Simulation summary

atomic N adsorbed on hydroxylated monoclinic HfO2(-111), with 2.3 terminal OH, 2.3 bridging OH and 2.3 H2O per nm², adsorbate loading of 0.76 per nm² by r²SCAN+rVV10 (remark: at best metastable, as a reacted form is lower in r2SCAN+rVV10; a bond of the surface opens) -> slab deformation energy 3.49 eV, interaction energy (E$_{int}$) of the distorted fragments, adsorbate and surface -5.01 eV, E$_{ads}$,nl (nonlocal dispersion part of the adsorption energy) -0.11 eV, change in zero-point vibrational energy on adsorption 0.11 eV, highest harmonic wavenumber of the adsorbate 1179 cm^-1
transformation of Br$_{2}$ plus Ge(OH)$_{2}$(SiH$_{3}$)$_{2}$ into GeBr(OH)$_{2}$(SiH$_{3}$) plus SiH$_{3}$Br under aqueous conditions, 1 M undissociated species in pure water, implicit solvent only by ωB97M-V/C-PCM//B3LYP-D4 (remark: checked against only a few measurements) -> Gibbs free energy of reaction at 25 °C -271.8 kJ/mol